1. interstitial H in amorphous In-W oxide (In:W = 5:1): HISS (remark: a learned potential made the glass; not checked against measurements) site-to-site spread (1σ) in the energy of an OH group next to two trapped electrons, referenced to the hydride, for charge state -1 0.56 eV